* Sr14Ni7O27 (P321), neutral O vacancy: r2SCAN vacancy-induced Δμ_tot 2 Bohr magnetons
* Cd2Zn2PSeSBr (P21), neutral Cd vacancy: r2SCAN vacancy-induced Δμ_tot 0.00 Bohr magnetons
* VCuS₃ (C222₁, no. 20), neutral Va_Cu: r2SCAN vacancy-induced Δμ_tot 0.92 Bohr magnetons
* GaTm₂SiSe₄ (P-3m1, no. 164), neutral v_Se: r2SCAN (remark: 4f moments left out) vacancy-induced Δμ_tot 0.00 Bohr magnetons
* CdAg₂SiTe₃Se (Cm, no. 8), neutral v_Se: r²SCAN+rVV10 vacancy-induced Δμ_tot 0.00 Bohr magnetons
* IrSiS (P2₁/c, no. 14), neutral v_Ir: r²SCANh vacancy-induced Δμ_tot 1 Bohr magnetons
* Li2ScHfN3 (P21/m), neutral N vacancy: r2SCAN vacancy-induced Δμ_tot 0.00 Bohr magnetons
* W₄Cu₂O₁₁Te₂ (Immm, no. 71), neutral v_O: r2SCAN vacancy-induced Δμ_tot 0.00 Bohr magnetons
* NiB₃₆N₃₆ (C2/m, no. 12), neutral v_B: r²SCAN+rVV10 vacancy-induced Δμ_tot 1 Bohr magnetons
* Al₂RuFe₂Si₃ (P-1, no. 2), neutral v_Fe: r2SCAN vacancy-induced Δμ_tot 1.4 Bohr magnetons
* ordered Ba₀.₂Sr₀.₈Te (I4/mmm, no. 139), neutral v_Te: r²SCAN+rVV10 vacancy-induced Δμ_tot 0.00 Bohr magnetons
* CdAg₂SiTe₂Se₂ (C2, no. 5), neutral v_Te: r²SCAN+rVV10 vacancy-induced Δμ_tot 0.00 Bohr magnetons